Computed values

Q: What does r²SCAN+rVV10 give for the point defect W_Ga in ordered Ga0.5Al0.5Sb [P-4m2] (chemically ordered alloy) (remark: this charge state isn't settled)?
A: The shortest W–Sb bond length, q = 0 is 2.64 angstrom and the W off-site displacement, q = 0 is 0.01 angstrom.